HSE06 gives Pt5Au [Cmmm] a mean atomic volume of 16 Å^3/atom.